## RuSi [Pm-3m], Ag migration by the vacancy mechanism, on Si's site, paired with a vacancy of Si
r²SCAN results
remark: this method missed its lab check; may not be converged with the cell's size
extrinsic diffusion activation energy (fixed vacancy concentration): 2.70 eV

## interfacial Mg in a coherent heterostructure of Cu(111) and two h-BN layers, one solute atom per 0.66 nm², matched at 1:1 surface cells, rotated by 0°, BN strained by 0.7% and 0.7%
RPBE+D4 results
remark: not checked against measurements; an idealized interface, with no sites tried inside the BN; its dispersion energy is unsure; its electronic state is unsure
energy change on moving the solute from a substitutional site in bulk Cu to the most stable segregation site: -1.02 eV

## bare rutile TiO2(110), ordered monolayer of the sulfonic acid C4H10O3S (R-SO3H → RSO3* + H*, R = butyl, H* on a surface anion), 2.61 molecules per nm², 1 per cell
rev-vdW-DF2 results
remark: this kind of calculation missed its lab check; sensitive to the slab's thickness; such tilts were far too large
chain tilt angle from the surface normal: 88 degrees

## bare rhodium (111) substrate, band of the antisymmetric Ru-C stretch of CH bonded to two C and Ru (mixed with the skeletal bend at CH bonded to two C and Ru; 2 modes per cell) at the reacting site after the step RuCp2 → Ru(C5H5)* + C5H5*, 1.0 nm² cell
GGA-PBEsol results
remark: the product may have lower forms
mean length of the bonds involved in the stretch: 2.218 Å

## regular near-interface Ge-Ge bond in a nitrided-GeO2/Ge(001) stack, 1.1 Å into the Ge from interface 2, at a site bonded to 3 Ge + 1 N, Fermi level at the VBM of Ge
r²SCAN results
remark: one site in one model; its rebonding leaves an atom further out short of a bond; not checked against measurements
E_f(q = +1) relative to the neutral as-built site: 1.34 eV

## the gas-phase addition Mo((CH3)3CN)2(N(CH3)2)2 + SiH4 → Mo((CH3)3CNH)((CH3)3CN)(N(CH3)2)2(SiH3)
ωB97M-V//ωB97X-D3(BJ) results
Eckart tunnelling factor κ at 100 °C for the highest TS: 1
Eckart tunnelling factor κ at 200 °C for the highest TS: 1
Eckart tunnelling factor κ at 300 °C for the highest TS: 1
Eckart tunnelling factor κ at 400 °C for the highest TS: 1

## amorphous indium-zinc oxide (2:1 In:Zn), O atom (bonded to 3 In; 2.80 Å from the defect) at an O vacancy holding one H (charge +1; as H on metal; the missing O was bonded to 2 In and 2 Zn; nearest metals Zn at 2.2 Å, Zn at 2.3 Å, In at 2.3 Å, In at 2.6 Å and In at 3.0 Å)
LAK on r2SCAN geometries results
remark: such values missed their lab check; a learned potential made the glass
nuclear quadrupole coupling constant C_Q of ¹⁷O: 5.12 MHz

## perovskite SrZrO3 with 1 Zn for Sr in 8 formula units, stress-free, space group Pm, pseudocubic axes a ≤ b ≤ c, single domain at 0 K and fixed strain
LDA results
remark: not checked against measurements
relative permittivity εr in the a direction from the D–E chord between ±1 MV/cm: 29.0
Pa(1 MV/cm) − Pa(0): 2.48 μC cm⁻²
dielectric energy density under a field of 1 MV/cm applied along a: 1.24 J/cm³

## As on Ga's site with added H near the interface of Al2O3 on cation-terminated In0.5Ga0.5As(001), 3.1 Å into the In0.5Ga0.5As from interface 1, the upper cation-terminated (001) face of In0.5Ga0.5As against Al2O3
r²SCAN results
remark: one site in one model; one charge is only metastable; the passivant doesn't stay bonded at the defect; its depth differs with its charge; the same calculation in HSE06 missed its lab check
+1/0 CTL relative to the In0.5Ga0.5As VBM: 0.61 eV
+1/-1 CTL relative to the In0.5Ga0.5As VBM: 0.56 eV

## Zr [P63/mmc], B trapped at a vacancy, B next to 6 Zr
r²SCAN results
remark: rough, from a coarse k-mesh
V_rel: 3.3 Å3

## HCOOH* → HCO* + OH* on the Mo(321) surface with 1.2 PhEt nm⁻² preadsorbed, 1.67 nm² cell, PhEt: ethylbenzene
RPBE//rev-vdW-DF2 results
ETS − EIS, with the adsorbed reactant as initial state: 0.40 eV
reverse barrier height, Eb,rev, from products at infinite separation on the surface: 2.13 eV

## amorphous indium-zinc oxide (1:1 In:Zn), In atom (bonded to 6 O; to 5 O without the defect; 2.04 Å from the defect) at an O vacancy with one H 4.2 Å away (charge +1; as H on metal; the missing O was bonded to 3 In and 1 Zn; the metals nearest to the vacant site are In at 2.0 Å, In at 2.3 Å, In at 2.5 Å, Zn at 2.6 Å and Zn at 2.6 Å)
HSE06 on r2SCAN geometries results
remark: such values missed their lab check, which had only other elements; a learned potential made the glass
¹¹⁵In quadrupolar coupling constant C_Q: -162 MHz

## aluminum nitride (AlN) [F-43m], brittle cleavage parallel to the (100) crystallographic plane, cut between atomic planes 1.09 Å apart, with N outermost on one side and Al on the other
r²SCAN results
remark: on a k-mesh that may miss the band edges
theoretical energy gap Eg with the separation across the cleavage plane rigidly increased by 0.15 Å: 3.45 eV
theoretical energy gap Eg with the separation across the cleavage plane rigidly increased by 0.3 Å: 2.34 eV
theoretical energy gap Eg with the separation across the cleavage plane rigidly increased by 0.45 Å: 1.24 eV
theoretical energy gap Eg with the separation across the cleavage plane rigidly increased by 0.6 Å: 0.26 eV
theoretical energy gap Eg with the separation across the cleavage plane rigidly increased by 0.66 Å: 0.00 eV
theoretical energy gap Eg with the separation across the cleavage plane rigidly increased by 0.8 Å: 0.00 eV

## α-quartz silica [P3221], C at the O position next to an interstitial Na atom, charge 0, spin 1/2, about C1 symmetry, nucleus: Si with 3 O at 1.60 to 1.65 Å and 1 C at 1.85 Å, part of the defect, 1.85 Å from the atom with the most spin
PBEsol on HSE06 geometries results
site spin magnetisation (Voronoi-cell integration): 0.015 electrons

## germanium telluride (GeTe) [R3m], polar rhombohedral structure, in compression along [0001], other stresses relaxed
GGA-PBEsol results
remark: the structure may change to another form before the highest stress; past the first instability in r2SCAN
true compressive stress at 26% compression: 6.06 GPa
true compressive stress at 28% compression: 6.44 GPa
true compressive stress at 30% compression: 6.65 GPa

## the aqueous cleavage of the Ga-O bond of Ga(OH)2(H2O)-OGa(OH)2(H2O) (a cluster model of Ga2O3) by acid hydrolysis with H3O⁺, 3 further explicit waters, etchant at 1 mol/L, hydrolysis
ωB97M-V/C-PCM//B3LYP-D4 results
remark: this method missed its lab check; includes the metal's uptake of water; the metal may hold too few waters; forms with a further bridge, which can be much lower, were left out
G(reactant complex) − G(separated reactants) at 25 °C: -36.0 kJ/mol
free energy change from the separate reactants to the Ga-O bond-breaking transition state at 25 °C: 16.6 kJ/mol
free energy of the product complex with respect to the isolated reactants at 25 °C: -14.4 kJ/mol

## amorphous mixed oxide of indium, gallium and zinc in the atomic proportions 1:4:1, O atom (bonded to 3 Ga and 1 Zn at 1.85 to 2.24 Å), defect-free, quenched sample 6
HSE06 on r2SCAN geometries results
remark: such values missed their lab check; a learned potential made the glass
nuclear quadrupole coupling constant C_Q of ¹⁷O: -4.55 MHz

## amorphous Al2O3 with a surface OH density of 7.2 nm⁻², N atom (in C12H31MoN4; bonded to H, 2 C and Mo; donating an H bond to O) of reacted Mo(NtBu)2(NMe2)2 (turned into C12H31MoN4 (with H from the slab, on O)), coverage 0.45 per nm²
PBEsol ΔSCF on r2SCAN+rVV10 geometries results
remark: its lab check passed, but had no case like this; one small patch, and a learned potential made the glass; the surface is metastable, as it has a lower form; other products may be lower
EB(N 1s) (adsorbate-free surface E_vac = 0, calibrated to one experimental line): 405.08 eV

## amorphous indium-zinc oxide (1:2 In:Zn), O atom (bonded to 4 Zn; 3.44 Å from the defect) at an O vacancy (charge +2; the missing O was bonded to 1 In and 3 Zn; nearest metals Zn at 2.1 Å, Zn at 2.3 Å, In at 2.6 Å, Zn at 2.9 Å and Zn at 2.9 Å)
LAK on r2SCAN geometries results
remark: such values missed their lab check; a learned potential made the glass
nuclear quadrupole coupling constant C_Q of ¹⁷O: -1.71 MHz

## amorphous gallium-zinc oxide (1:5 Ga:Zn), O atom (bonded to 1 Ga and 2 Zn; 1.76 Å from the defect) at interstitial H (charge +1; as a hydroxyl; nearest metals Zn at 2.4 Å, Ga at 2.5 Å, Zn at 2.6 Å, Zn at 2.6 Å and Zn at 2.8 Å)
HSE06 on r2SCAN geometries results
remark: such values missed their lab check; a learned potential made the glass; includes a lasting rearrangement of the glass
nuclear quadrupole coupling constant C_Q of ¹⁷O: 3.97 MHz

## amorphous gallium-zinc oxide (1:1 Ga:Zn), O atom (bonded to 2 Ga and 1 Zn; 2.92 Å from the defect) at an O vacancy holding one H (charge +1; as H on metal; the missing O was bonded to 2 Ga and 1 Zn; nearest metals Ga at 1.8 Å, Zn at 2.0 Å, Ga at 2.8 Å, Ga at 3.5 Å and Ga at 3.6 Å)
HSE06 on r2SCAN geometries results
remark: such values missed their lab check; a learned potential made the glass
nuclear quadrupole coupling constant C_Q of ¹⁷O: 5.93 MHz

## nitrogen vacancy near the Al2O3/Al0.25Ga0.75N(0001) interface, 6.1 Å into the Al0.25Ga0.75N from interface 2, the N face, (000-1), of Al0.25Ga0.75N against Al2O3, at a site bonded to 1 Al + 3 Ga
HSE results
remark: one site in one model
shortest Ga-Ga distance across the vacancy in charge state -1: 2.69 Å

## 4H-silicon carbide, F at the C position next to a missing C atom, on the quasi-cubic site of C and the quasi-cubic site of C, net spin 1 μB at charge 0 and 0 μB at charge -1
HISS results
remark: one vibration describes it poorly; such values missed their lab check
Huang–Rhys factor in charge state 0, starting from the geometry of charge state -1: 23
effective mode energy in charge state 0, one-dimensional 0/-1 configuration coordinate: 33 meV
Huang–Rhys factor in charge state -1, starting from the geometry of charge state 0: 20
effective mode energy in charge state -1, one-dimensional 0/-1 configuration coordinate: 30 meV

## amorphous mixed oxide of indium, gallium and zinc in the atomic proportions 1:3:6, O atom (bonded to 1 In and 3 Zn; 3.11 Å from the defect) at an O vacancy holding one H (charge +1; as H on metal; the missing O was bonded to 4 Zn; nearest metals Zn at 1.8 Å, Zn at 2.1 Å, Zn at 2.7 Å, Zn at 2.8 Å and Ga at 3.5 Å)
HSE06 on r2SCAN geometries results
remark: such values missed their lab check; a learned potential made the glass; the sign means little, as η is near 1
nuclear quadrupole coupling constant C_Q of ¹⁷O: -1.61 MHz